With r2SCAN+rVV10, we obtain for hexagonal PtSb(101̄0) on top of hexagonal WSe₂(0001) (remark: this method failed a lab check: work of separation) a separation work of 0.34 J/m².

Calculations on I4/mmm TiAl3(112) on I4/mmm Ba4As2O(001) with r2SCAN+rVV10 (remark: this method failed a lab check: work of separation) yield a separation work of 1.05 J/m².